Computed values

- Ag16PbMg7O32 (space group I-4): r²SCAN theoretical band gap 0.00 eV